{"formula": "B2 MnZn", "sg": "Pm-3m", "xc": "LDA", "magnetic moment [μB per atom]": 1.33}